Computed values

At the DFT-r2SCAN level, a Mg-for-Si substitution paired with interstitial O (Mg(Si)–O(i)) in beta-Si3N4 in P6_3/m (q = -2) (remark: such values missed their lab check) shows an initial-state N 1s binding-energy shift from the perfect crystal (one atom 1.5 Å from the defect's centre) of 0.02 eV, an initial-state N 1s binding-energy shift from the perfect crystal (mean over 2 atoms 2.2 Å from the defect's centre) of -2.80 eV, an initial-state Si 2p binding-energy shift from the perfect crystal (mean over 2 atoms 2.7 Å from the defect's centre) of -0.97 eV, an initial-state N 1s binding-energy shift from the perfect crystal (one atom 2.9 Å from the defect's centre) of -2.54 eV, an initial-state Si 2p binding-energy shift from the perfect crystal (mean over 2 atoms 3.0 Å from the defect's centre) of -1.46 eV and an initial-state Si 2p binding-energy shift from the perfect crystal (mean over 2 atoms 3.1 Å from the defect's centre) of -1.46 eV. According to DFT-r2SCAN, a N vacancy defect paired with interstitial H (v(N)–H(i)) in wurtzite AlN (q = 0) (remark: such values missed their lab check) has an initial-state N 1s binding-energy shift from the perfect crystal (mean over 2 atoms 2.6 Å from the defect's centre, the lower in value of 2 sorts there) of -0.22 eV, an initial-state N 1s binding-energy shift from the perfect crystal (mean over 2 atoms 2.6 Å from the defect's centre, the higher in value of 2 sorts there) of -0.07 eV, an initial-state N 1s binding-energy shift from the perfect crystal (one atom 3.2 Å from the defect's centre) of 0.20 eV, an initial-state N 1s binding-energy shift from the perfect crystal (mean over 2 atoms 3.3 Å from the defect's centre) of 0.16 eV and an initial-state N 1s binding-energy shift from the perfect crystal (one atom 3.5 Å from the defect's centre) of -0.02 eV. At the DFT-r2SCAN level, an As-for-N substitution paired with an As-for-N substitution (As(N)–As(N)) in wurtzite GaN in P6_3mc (q = +2) (remark: such values missed their lab check) shows an initial-state N 1s binding-energy shift from the perfect crystal (mean over 2 atoms 2.9 Å from the defect's centre) of 0.55 eV, an initial-state N 1s binding-energy shift from the perfect crystal (one atom 3.1 Å from the defect's centre) of 0.89 eV, an initial-state N 1s binding-energy shift from the perfect crystal (one atom 3.5 Å from the defect's centre) of 0.60 eV, an initial-state N 1s binding-energy shift from the perfect crystal (one atom 3.6 Å from the defect's centre) of 0.60 eV, an initial-state N 1s binding-energy shift from the perfect crystal (mean over 2 atoms 3.7 Å from the defect's centre) of 0.71 eV and an initial-state N 1s binding-energy shift from the perfect crystal (mean over 2 atoms 4.7 Å from the defect's centre) of 0.95 eV. At the DFT-r2SCAN level, a P-for-Si substitution paired with interstitial H (P(Si)–H(i)) in Si2N2O in Cmc2_1 (q = -2) (remark: such values missed their lab check) shows an initial-state N 1s binding-energy shift from the perfect crystal (one atom 1.7 Å from the defect's centre, the lower in value of 2 sorts there) of -1.94 eV, an initial-state N 1s binding-energy shift from the perfect crystal (one atom 1.7 Å from the defect's centre, the higher in value of 2 sorts there) of -1.55 eV, an initial-state N 1s binding-energy shift from the perfect crystal (one atom 1.8 Å from the defect's centre) of -1.81 eV, an initial-state O 1s binding-energy shift from the perfect crystal (one atom 2.1 Å from the defect's centre) of -4.03 eV, an initial-state Si 2p binding-energy shift from the perfect crystal (one atom 2.7 Å from the defect's centre) of -1.42 eV and an initial-state Si 2p binding-energy shift from the perfect crystal (one atom 2.9 Å from the defect's centre, the lower in value of 2 sorts there) of -1.81 eV.